Computed values

[rev-vdW-DF2] Al/Sc-terminated Al3Sc(111) with adsorbed HI: shortest interfacial I–Sc bond, adsorbate I to surface Sc = 3.03 angstrom, d(I–H) in the adsorbate = 1.67 angstrom